{"compound": "InAlSb2", "space_group": "P-4m2", "system": "-2.25% biaxial strain in the (001) plane", "method": "DFT-LDA", "theoretical Eg (direct) [eV]": 0.400}
{"compound": "NbSiC₂", "space_group": "P3m1", "method": "r2SCAN meta-GGA", "volume [A^3/atom]": 12}
{"compound": "KTaO₃", "space_group": "Pm3̄m", "lab value": "band gap = 3.6 eV (perovskite)", "method": "GW (G₀W₀@PBE)", "theoretical band gap [eV]": 3.4}
{"compound": "NiAgCu₂", "space_group": "I4/mmm", "method": "PET-OMat-S (machine-learned potential)", "arithmetic mean of the Voigt and Reuss shear moduli [GPa]": 41.83, "isotropic Young's modulus in the Voigt–Reuss–Hill (VRH) scheme [GPa]": 114.1, "C11 [GPa]": 168.3, "C12 [GPa]": 122.6, "C13 [GPa]": 127.6, "C33 [GPa]": 167.6}